DFT results

| Crystal | Symmetry | Case | Functional | Remark | Result |
|---|---|---|---|---|---|
| IrTe2 | Pnnm | - | PET-OMat-S (machine-learned potential) | without LO-TO splitting | top optical phonon 191 cm⁻¹ |
| ordered PbZr₀.₅Ti₀.₅O₃ | P4mm | - | DFT-HSE06 | - | calculated band gap 3.51 eV |
| AgSb2 | P21/c | - | DFT-PBEsol | - | shear modulus (Hill average) 17.38 GPa; Young's modulus (Hill average) 46.72 GPa; Poisson's ratio (Hill average) 0.344; longitudinal speed of sound in a polycrystal 3.285 km/s; transverse speed of sound in a polycrystal 1.602 km/s; elastic Debye temperature 175.0 K |
| Zr6SiGeO16 | C2 | - | MACE-MPA-0 (machine-learned potential) | - | volume 11.3 Å³ per atom |
| hcp Ni | P6₃/mmc | +3% biaxial strain parallel to (0001), zero out-of-plane strain | EAM (force field) | without LO-TO splitting | top optical phonon 303 cm⁻¹ |
| ordered Mg₀.₅Cd₀.₅GeO₃ | Pmn2₁ | at the lattice parameters of MgCdSn₂O₆ | DFT-PBEsol | - | hole mass (harmonic mean over directions) 1.696 m_e |
| Ag₄CuAl₅ | P-6m2 | -0.75% [0001] uniaxial strain | DFT-PBEsol | - | volume 15.6 Å³ per atom |
| ferroelectric LiNbO₃ | R3c | (11-20)-plane biaxial strain: +3% | GLLB-SC | doubtful | hole mass (harmonic mean over directions) 2.708 m_e |